At the PBEsol+D3(BJ) level, Ba2CdSb2 (Cmc21, No. 36) shows a formation enthalpy of -0.88 eV atom⁻¹.

According to PET-OMat-S (machine-learned potential), Y3Fe2Cd (P4/mmm, No. 123) has a formation enthalpy of -0.01 eV atom⁻¹.